Relaxed structures from a DFT study of these cases:
- solid Ca(C11H14F6NO3)2 (C11H14F6NO3 has SMILES CCOCCOCCN=C(C=C([O-])C(F)(F)F)C(F)(F)F); molecular crystal, hypothetical packing copied from the Ba analogue
- gaseous Ca(C11H14F6NO3)2 (C11H14F6NO3 has SMILES CCOCCOCCN=C(C=C([O-])C(F)(F)F)C(F)(F)F); hypothetical packing copied from the Ba analogue

They can include metastable forms, forms that only their symmetry keeps from distorting, and reference structures, such as a clean host or a free molecule. Many lattices were held, and may come from another functional.

The crystal (Ca(C11H14F6NO3)2), relaxed in rev-vdW-DF2 with the lattice free:
{"group": "P2_1", "cell": {"a": 11.733, "b": 14.165, "c": 16.919, "beta": 91.24}, "sites": [["C", "2a", 0.0157, 0.5006, 0.7718], ["C", "2a", 0.0368, 0.3056, 0.5035], ["C", "2a", 0.0458, 0.5318, 0.3803], ["C", "2a", 0.0498, 0.5355, 0.289], ["C", "2a", 0.0599, 0.7506, 0.9204], ["C", "2a", 0.0698, 0.7708, 0.6116], ["C", "2a", 0.0724, 0.2709, 0.5844], ["C", "2a", 0.0919, 0.8293, 0.1868], ["C", "2a", 0.1073, 0.555, 0.7302], ["C", "2a", 0.1148, 0.5688, 0.9804], ["C", "2a", 0.1156, 0.8783, 0.2671], ["C", "2a", 0.1337, 0.6949, 0.6553], ["C", "2a", 0.1559, 0.5245, 0.4174], ["C", "2a", 0.1583, 0.0377, 0.6311], ["C", "2a", 0.168, 0.5072, 0.0437], ["C", "2a", 0.1692, 0.2555, 0.2493], ["C", "2a", 0.1755, 0.511, 0.4976], ["C", "2a", 0.1771, 0.7039, 0.9076], ["C", "2a", 0.1986, 0.8309, 0.3156], ["C", "2a", 0.1988, 0.0617, 0.9329], ["C", "2a", 0.2328, 0.8617, 0.3899], ["C", "2a", 0.2351, 0.2725, 0.3255], ["C", "2a", 0.2451, 0.277, 0.7562], ["C", "2a", 0.2502, 0.758, 0.8586], ["C", "2a", 0.2615, 0.0284, 0.5798], ["C", "2a", 0.2857, 0.3751, 0.0661], ["C", "2a", 0.2921, 0.0634, 0.0882], ["C", "2a", 0.2951, 0.324, 0.8296], ["C", "2a", 0.2991, 0.4893, 0.5248], ["C", "2a", 0.3286, 0.8059, 0.4327], ["C", "2a", 0.3289, 0.0598, 0.9496], ["C", "2a", 0.3431, 0.1964, 0.4257], ["C", "2a", 0.3475, 0.8254, 0.0531], ["C", "2a", 0.355, 0.1087, 0.4749], ["C", "2a", 0.3553, 0.727, 0.8339], ["C", "2a", 0.3555, 0.0731, 0.1666], ["C", "2a", 0.3639, 0.3057, 0.0285], ["C", "2a", 0.3927, 0.063, 0.879], ["C", "2a", 0.4151, 0.7865, 0.7709], ["C", "2a", 0.4378, 0.4014, 0.7545], ["C", "2a", 0.4397, 0.5846, 0.2069], ["C", "2a", 0.4594, 0.7828, 0.0302], ["C", "2a", 0.4898, 0.5703, 0.1241], ["C", "2a", 0.491, 0.9894, 0.2475], ["Ca", "2a", 0.0785, 0.063, 0.427], ["Ca", "2a", 0.4108, 0.5216, 0.9367], ["F", "2a", 0.003, 0.1142, 0.7409], ["F", "2a", 0.0031, 0.9583, 0.7449], ["F", "2a", 0.0187, 0.2992, 0.8211], ["F", "2a", 0.0284, 0.1924, 0.103], ["F", "2a", 0.0433, 0.7726, 0.9979], ["F", "2a", 0.0442, 0.8324, 0.879], ["F", "2a", 0.1104, 0.8897, 0.1249], ["F", "2a", 0.1407, 0.9952, 0.9746], ["F", "2a", 0.1537, 0.1482, 0.9521], ["F", "2a", 0.1571, 0.5364, 0.26], ["F", "2a", 0.1575, 0.7519, 0.1745], ["F", "2a", 0.1693, 0.0464, 0.8556], ["F", "2a", 0.2983, 0.7803, 0.5074], ["F", "2a", 0.3048, 0.401, 0.5586], ["F", "2a", 0.3378, 0.5511, 0.5818], ["F", "2a", 0.3612, 0.8689, 0.7512], ["F", "2a", 0.3612, 0.7255, 0.3952], ["F", "2a", 0.3618, 0.6562, 0.2059], ["F", "2a", 0.3768, 0.4906, 0.4661], ["F", "2a", 0.3845, 0.5052, 0.232], ["F", "2a", 0.424, 0.7356, 0.7022], ["F", "2a", 0.4248, 0.8609, 0.4414], ["F", "2a", 0.4759, 0.3096, 0.2058], ["F", "2a", 0.4809, 0.1064, 0.7353], ["H", "2a", 0.0022, 0.2328, 0.6124], ["H", "2a", 0.0101, 0.8079, 0.6508], ["H", "2a", 0.0309, 0.8591, 0.4918], ["H", "2a", 0.0329, 0.0504, 0.1916], ["H", "2a", 0.0513, 0.6133, 0.0097], ["H", "2a", 0.0594, 0.4508, 0.8124], ["H", "2a", 0.0677, 0.5231, 0.9379], ["H", "2a", 0.0901, 0.2161, 0.2593], ["H", "2a", 0.093, 0.3335, 0.6204], ["H", "2a", 0.1003, 0.4667, 0.073], ["H", "2a", 0.1089, 0.3385, 0.4729], ["H", "2a", 0.1313, 0.8231, 0.5895], ["H", "2a", 0.1462, 0.3237, 0.2223], ["H", "2a", 0.1482, 0.2256, 0.5824], ["H", "2a", 0.1575, 0.5089, 0.6914], ["H", "2a", 0.1636, 0.1055, 0.663], ["H", "2a", 0.1637, 0.9814, 0.6763], ["H", "2a", 0.1653, 0.5883, 0.7743], ["H", "2a", 0.1801, 0.7261, 0.7066], ["H", "2a", 0.1902, 0.3263, 0.7227], ["H", "2a", 0.1905, 0.3231, 0.364], ["H", "2a", 0.1924, 0.2169, 0.7742], ["H", "2a", 0.1954, 0.6599, 0.6168], ["H", "2a", 0.2119, 0.3365, 0.0899], ["H", "2a", 0.2153, 0.5496, 0.0882], ["H", "2a", 0.2194, 0.8256, 0.8366], ["H", "2a", 0.2205, 0.2157, 0.2071], ["H", "2a", 0.2283, 0.3421, 0.8717], ["H", "2a", 0.2296, 0.5249, 0.3795], ["H", "2a", 0.2306, 0.1224, 0.0827], ["H", "2a", 0.2375, 0.7672, 0.2928], ["H", "2a", 0.2418, 0.9981, 0.09], ["H", "2a", 0.2681, 0.9575, 0.5534], ["H", "2a", 0.2886, 0.7673, 0.0658], ["H", "2a", 0.2954, 0.063, 0.2155], ["H", "2a", 0.3106, 0.8675, 0.0043], ["H", "2a", 0.3114, 0.25, 0.717], ["H", "2a", 0.3182, 0.2641, 0.9825], ["H", "2a", 0.3197, 0.3029, 0.3134], ["H", "2a", 0.325, 0.2576, 0.4642], ["H", "2a", 0.3292, 0.4132, 0.115], ["H", "2a", 0.3394, 0.0429, 0.6158], ["H", "2a", 0.3454, 0.0638, 0.8231], ["H", "2a", 0.3564, 0.8696, 0.1062], ["H", "2a", 0.3569, 0.2759, 0.8591], ["H", "2a", 0.3701, 0.0454, 0.4383], ["H", "2a", 0.3959, 0.2561, 0.0742], ["H", "2a", 0.3974, 0.3898, 0.6958], ["H", "2a", 0.3977, 0.1423, 0.1738], ["H", "2a", 0.4235, 0.9808, 0.2916], ["H", "2a", 0.4236, 0.2102, 0.3949], ["H", "2a", 0.4278, 0.1173, 0.517], ["H", "2a", 0.4471, 0.7333, 0.9805], ["H", "2a", 0.4572, 0.5523, 0.7373], ["H", "2a", 0.4921, 0.3396, 0.7696], ["H", "2a", 0.4982, 0.7425, 0.0798], ["N", "2a", 0.0519, 0.0333, 0.5838], ["N", "2a", 0.063, 0.9564, 0.2853], ["N", "2a", 0.2014, 0.6213, 0.9378], ["N", "2a", 0.3708, 0.0605, 0.0219], ["O", "2a", 0.008, 0.7296, 0.5458], ["O", "2a", 0.0524, 0.6272, 0.683], ["O", "2a", 0.1042, 0.5094, 0.5533], ["O", "2a", 0.1973, 0.9328, 0.4287], ["O", "2a", 0.2459, 0.4418, 0.0077], ["O", "2a", 0.2513, 0.0975, 0.5175], ["O", "2a", 0.2514, 0.1847, 0.3684], ["O", "2a", 0.3526, 0.4127, 0.814], ["O", "2a", 0.4099, 0.6526, 0.8539], ["O", "2a", 0.4162, 0.568, 0.0678], ["O", "2a", 0.4404, 0.0002, 0.1701], ["O", "2a", 0.459, 0.3539, 0.9943]]}

A free molecule (22 C, 1 Ca, 12 F, 28 H, 2 N and 6 O atoms), relaxed in rev-vdW-DF2:
71
pbc="F F F"
H -4.692 -1.739 -0.741
H 3.505 -2.732 -2.512
H 3.071 4.082 -0.313
H 1.72 3.027 -0.815
H 3.401 2.421 -0.874
H -1.694 1.673 4.504
H -0.804 0.573 3.414
H -2.565 0.807 3.21
H -1.802 -1.466 3.243
H -1.838 -3.136 2.65
H 1.366 1.039 -4.178
H 2.001 1.97 -2.81
H 3.557 2.626 1.624
H 1.861 3.178 1.696
H -2.173 3.22 2.635
H -0.41 2.98 2.783
H 0.37 -2.532 3.503
H 0.452 -2.919 1.743
H -0.265 2.667 -3.405
H -0.893 0.993 -3.16
H 1.838 1.179 3.214
H 3.484 0.707 2.671
H -0.544 3.813 0.426
H -2.334 3.728 0.522
H 2.543 -1.399 1.67
H 2.256 -1.262 3.437
H -2.355 1.994 -1.29
H -1.608 3.544 -1.804
F -4.927 -1.098 -2.958
F -2.959 -1.179 -3.927
F -3.721 0.729 -3.153
F 1.377 -4.863 -0.422
F 3.419 -4.642 -1.195
F 2.925 -3.928 0.825
F -5.403 -2.554 1.176
F -4.169 -2.048 2.9
F -3.792 -3.905 1.773
F 4.312 -1.469 -4.117
F 2.544 -0.636 -5.095
F 3.867 0.654 -3.891
O -1.737 -0.458 -1.54
O 1.11 -2.096 -0.305
C -3.66 -1.476 -0.538
C 2.721 -2.123 -2.076
C -2.942 -0.87 -1.553
C 2.045 -2.633 -0.983
C -3.118 -1.833 0.731
C 2.425 -0.873 -2.694
N -1.893 -1.608 1.135
N 1.51 -0.021 -2.307
O 2.143 1.185 1.148
O -1.323 2.024 1.17
O 0.595 -0.899 2.229
O -0.273 1.986 -1.437
C -3.653 -0.622 -2.894
C 2.45 -4.022 -0.465
C -4.123 -2.582 1.638
C 3.29 -0.588 -3.944
C 2.694 3.048 -0.311
C -1.619 1.306 3.469
C -1.451 -2.127 2.432
C 1.27 1.193 -3.091
C 2.577 2.563 1.114
C -1.365 2.47 2.542
C 0.057 -2.215 2.491
C -0.126 1.72 -2.85
C 2.404 0.622 2.439
C -1.421 3.148 0.287
C 2.009 -0.828 2.45
C -1.495 2.67 -1.135
Ca -0.023 -0.159 -0.112

A free molecule (22 C, 1 Ca, 12 F, 28 H, 2 N and 6 O atoms), relaxed in rev-vdW-DF2:
71
pbc="F F F"
H 4.233 -1.855 1.906
H -3.915 -1.153 2.886
H -3.785 1.955 0.012
H -4.411 1.782 -1.649
H -4.038 3.397 -1.011
H 4.121 0.965 -2.727
H 3.714 -0.335 -3.867
H 3.646 -0.639 -2.109
H 1.877 -2.502 -2.386
H 1.63 -3.927 -1.362
H -1.515 2.84 3.094
H -1.943 3.123 1.398
H -2.185 2.632 -2.548
H -1.594 2.822 -0.877
H 1.773 1.268 -3.666
H 1.333 -0.35 -3.061
H -0.378 -3.438 -2.623
H -0.7 -3.201 -0.862
H 0.332 3.878 1.923
H 0.805 2.212 2.437
H -1.571 0.465 -3.502
H -3.235 0.255 -2.856
H 1.202 3.035 -2.073
H 2.929 2.645 -1.764
H -2.527 -1.686 -1.5
H -2.119 -1.938 -3.235
H 2.47 2.233 0.629
H 1.914 3.876 0.147
F 4.483 -0.362 3.659
F 2.487 0.28 4.311
F 3.644 1.534 2.929
F -2.08 -4.14 1.839
F -4.086 -3.394 2.325
F -3.435 -3.515 0.228
F 4.927 -3.471 0.595
F 4.083 -3.364 -1.413
F 3.151 -4.649 0.118
F -4.634 0.688 3.839
F -2.843 1.736 4.523
F -3.991 2.494 2.799
O 1.565 0.107 1.696
O -1.401 -1.662 0.782
C 3.299 -1.535 1.457
C -3.049 -0.834 2.317
C 2.657 -0.451 2.035
C -2.421 -1.788 1.532
C 2.821 -2.266 0.33
C -2.638 0.525 2.443
N 1.719 -2.03 -0.335
N -1.619 1.085 1.841
O -1.787 0.889 -1.477
O 1.583 1.044 -1.603
O -0.515 -1.458 -1.985
O 0.41 2.449 0.406
C 3.33 0.229 3.24
C -3.016 -3.207 1.504
C 3.749 -3.432 -0.083
C -3.529 1.349 3.401
C -3.712 2.345 -1.013
C 3.453 0.107 -2.893
C 1.355 -2.866 -1.481
C -1.316 2.5 2.065
C -2.281 2.249 -1.514
C 1.989 0.514 -2.887
C -0.136 -2.828 -1.732
C 0.139 2.797 1.781
C -2.162 0.123 -2.629
C 1.892 2.435 -1.447
C -1.899 -1.331 -2.335
C 1.745 2.79 0.01
Ca 0.004 -0.043 0.068
